Calculated properties

Compound  Symmetry  Functional  Interlayer sliding barrier [meV/Å²]  Barrier height for layer gliding (at the higher-barrier gap where there are two) [meV/Å²]
monoclinic PaYSe$_{4}$  P2/m  r2SCAN+rVV10  1.29  1.29
rhombohedral Zr$_{3}$N$_{3}$SF  R$\bar{3}$m  r2SCAN+rVV10  51.48  51.48
monoclinic Hf$_{2}$As$_{4}$O$_{13}$F$_{2}$  C2  r2SCAN+rVV10  7.77  7.77